MgMn2(PO4)2F2 (P-1) by r2SCAN+U → F 2p PDOS per atom integrated over occupied states 5.8, normalized first moment of the occupied F 2p projected density of states about the VBM -3.50 eV
Ba<sub>2</sub>NiMnClF<sub>7</sub> (P2<sub>1</sub>/m) by r2SCAN+U → Ba 5p PDOS per atom integrated over occupied states 6.0, normalized first moment of the occupied Ba 5p projected density of states about the VBM -11.21 eV, Ni 3d PDOS per atom integrated over occupied states 8.2, normalized first moment of the occupied Ni 3d projected density of states about the VBM -3.00 eV, Mn 3d PDOS per atom integrated over occupied states 5.2, normalized first moment of the occupied Mn 3d projected density of states about the VBM -1.98 eV
ScFeGe (Pnma) by DFT-r2SCAN → Sc 3d PDOS per atom integrated over occupied states 1.9, mean energy of the filled scandium 3d states measured from the Fermi level -1.91 eV, Fe 3d PDOS per atom integrated over occupied states 6.7, mean energy of the filled iron 3d states measured from the Fermi level -2.62 eV, Ge 4s PDOS per atom integrated over occupied states 1.4, mean energy of the filled germanium 4s states measured from the Fermi level -9.10 eV
PtPdSr$_2$O$_6$ (R$\bar{3}$, no. 148) by DFT-r2SCAN → Pd 4d PDOS per atom integrated over occupied states 8.0, normalized first moment of the occupied Pd 4d projected density of states about the VBM -3.85 eV, Pt 5d PDOS per atom integrated over occupied states 7.5, normalized first moment of the occupied Pt 5d projected density of states about the VBM -4.03 eV, O 2p PDOS per atom integrated over occupied states 5.0, normalized first moment of the occupied O 2p projected density of states about the VBM -2.92 eV
Fe<sub>2</sub>SnSb<sub>2</sub> (C2/c) by DFT-r2SCAN → Fe 3d PDOS per atom integrated over occupied states 6.8, mean energy of the filled iron 3d states measured from the Fermi level -2.56 eV, Sn 5s PDOS per atom integrated over occupied states 1.6, mean energy of the filled tin 5s states measured from the Fermi level -7.00 eV, Sn 5p PDOS per atom integrated over occupied states 2.6, mean energy of the filled tin 5p states measured from the Fermi level -2.80 eV
Ag3SF (C2/m) by DFT-r2SCAN → Ag 4d PDOS per atom integrated over occupied states 9.8, normalized first moment of the occupied Ag 4d projected density of states about the VBM -3.61 eV, S 3p PDOS per atom integrated over occupied states 4.9, normalized first moment of the occupied S 3p projected density of states about the VBM -3.61 eV, F 2p PDOS per atom integrated over occupied states 5.7, normalized first moment of the occupied F 2p projected density of states about the VBM -4.13 eV
Pd<sub>4</sub>Au<sub>3</sub>Zn (I4/mmm) by DFT-r2SCAN → Pd 4d PDOS per atom integrated over occupied states 9.5, mean energy of the filled palladium 4d states measured from the Fermi level -2.13 eV, Au 5d PDOS per atom integrated over occupied states 9.7, mean energy of the filled gold 5d states measured from the Fermi level -3.95 eV, Zn 3d PDOS per atom integrated over occupied states 10, mean energy of the filled zinc 3d states measured from the Fermi level -6.90 eV
Ca<sub>2</sub>IrPdSn<sub>4</sub> (Amm2) by DFT-r2SCAN → Ir 5d PDOS per atom integrated over occupied states 8.3, mean energy of the filled iridium 5d states measured from the Fermi level -2.66 eV, Pd 4d PDOS per atom integrated over occupied states 9.4, mean energy of the filled palladium 4d states measured from the Fermi level -3.67 eV, Sn 5s PDOS per atom integrated over occupied states 1.5, mean energy of the filled tin 5s states measured from the Fermi level -7.65 eV
KAgBr<sub>6</sub> (P-1) by r2SCAN+rVV10 → K 3p PDOS per atom integrated over occupied states 6.0, normalized first moment of the occupied K 3p projected density of states about the VBM -12.83 eV, Ag 4d PDOS per atom integrated over occupied states 9.8, normalized first moment of the occupied Ag 4d projected density of states about the VBM -2.64 eV, Br 4p PDOS per atom integrated over occupied states 5.2, normalized first moment of the occupied Br 4p projected density of states about the VBM -2.30 eV
Bi3AsTe3S3 (R3m) by r2SCAN+rVV10 → Te 5s PDOS per atom integrated over occupied states 1.9, normalized first moment of the occupied Te 5s projected density of states about the VBM -10.78 eV, Te 5p PDOS per atom integrated over occupied states 4.2, normalized first moment of the occupied Te 5p projected density of states about the VBM -2.35 eV, S 3p PDOS per atom integrated over occupied states 4.7, normalized first moment of the occupied S 3p projected density of states about the VBM -2.74 eV
LaFe<sub>2</sub>Al<sub>9</sub> (I4<sub>1</sub>/amd) by DFT-r2SCAN → Al 3p PDOS per atom integrated over occupied states 2.2, mean energy of the filled aluminum 3p states measured from the Fermi level -4.05 eV
Mn<sub>6</sub>AlGe (P4/mmm) by DFT-r2SCAN → Ge 4p PDOS per atom integrated over occupied states 3.6, mean energy of the filled germanium 4p states measured from the Fermi level -3.87 eV
BaNd2Sc2O7 (P42/mnm) by DFT-r2SCAN → O 2p PDOS per atom integrated over occupied states 5.0, normalized first moment of the occupied O 2p projected density of states about the VBM -1.49 eV
KVO(SO<sub>4</sub>)<sub>2</sub> (P2<sub>1</sub>2<sub>1</sub>2<sub>1</sub>) by DFT-r2SCAN → O 2p PDOS per atom integrated over occupied states 4.8, normalized first moment of the occupied O 2p projected density of states about the VBM -2.79 eV
C<sub>20</sub>H<sub>22</sub>N<sub>2</sub>NiO<sub>10</sub>S<sub>2</sub> (P-1) by r2SCAN+rVV10 → N 2p PDOS per atom integrated over occupied states 3.6, normalized first moment of the occupied N 2p projected density of states about the VBM -5.14 eV, H 1s PDOS per atom integrated over occupied states 0.6, normalized first moment of the occupied H 1s projected density of states about the VBM -6.71 eV, Ni 3d PDOS per atom integrated over occupied states 8.3, normalized first moment of the occupied Ni 3d projected density of states about the VBM -1.47 eV
BaAu<sub>10</sub>In<sub>2</sub> (Fmmm) by DFT-r2SCAN → In 5p PDOS per atom integrated over occupied states 2.5, mean energy of the filled indium 5p states measured from the Fermi level -4.14 eV